- diamond-cubic Ge, Nb_Ge, at the measured lattice, charge -1, spin 1, about Td symmetry, nucleus: Ge with 4 Ge at 2.44 to 2.45 Å, 4.04 Å from the atom with the most spin, mean of 12 alike: DFT-HSE06 (remark: the isotropic part lacks core polarization) principal HFCC A(⁷³Ge), smallest in magnitude -8.27 MHz, germanium-73 hyperfine tensor eigenvalue with the middle absolute value -8.30 MHz, principal ⁷³Ge HFCC of greatest magnitude -9.06 MHz
- rutile GeO2 (space group P42/mnm), Os on Ge's site, charge +1, spin 3/2, about D2h symmetry, nucleus: Ge with 6 O at 1.87 to 1.95 Å, 3.48 Å from the atom with the most spin, mean of 4 alike: DFT-HSE06 (remark: the ground state is unsure; the isotropic part lacks core polarization) principal HFCC A(⁷³Ge), smallest in magnitude -1.06 MHz, germanium-73 hyperfine tensor eigenvalue with the middle absolute value -1.07 MHz, principal ⁷³Ge HFCC of greatest magnitude -1.47 MHz
- zinc blende Si₀.₅Ge₀.₅, Wᵢ, an ordered alloy, charge +1, spin 1/2, about C3v symmetry, nucleus: Ge with 4 Si at 2.40 Å, 4.92 Å from the atom with the most spin: DFT-HSE06 (remark: sensitive to the k-mesh; the isotropic part lacks core polarization) principal HFCC A(⁷³Ge), smallest in magnitude -19.3 MHz, germanium-73 hyperfine tensor eigenvalue with the middle absolute value -19.3 MHz, principal ⁷³Ge HFCC of greatest magnitude -32.3 MHz